Computed values

WC+SOC gives MgCd2Cl6 in No. 162 an electron band mass of 0.39 mₑ.